When PbSi3C4 (P3m1) is calculated with GGA-PBEsol, the mean electron effective mass is 0.34 electron masses.
When ordered Al0.5In1.5O3 (Cm) is calculated with GGA-PBEsol, the mean electron effective mass is 0.19 electron masses.
When ordered Sn0.5Si0.5O2 (Pmma) is calculated with GGA-PBE, the mean electron effective mass is 0.49 electron masses.
We ran GGA-PBE on SnGe5N8 (F-43m) (+1.6% uniaxial strain along [001], other dimensions held) and found that its mean electron effective mass is 0.13 electron masses.
When thallium thiogallate (P-6m2) is calculated with PBEsol+D3 (remark: doubtful: the gap is so narrow that the bands may be inverted), the mean electron effective mass is 0.07 electron masses.
We ran PW91 on an ultrathin sheet of WSSe (in-plane ε_xx = ε_yy = +3.2%) and found that its mean electron effective mass is 0.30 electron masses.
When ordered Ga0.75Al0.25N (Cm) is calculated with optB88-vdW, the mean electron effective mass is 0.19 electron masses.
We ran r²SCAN on GeZrO4 (Cmmm) and found that its mean electron effective mass is 0.40 electron masses.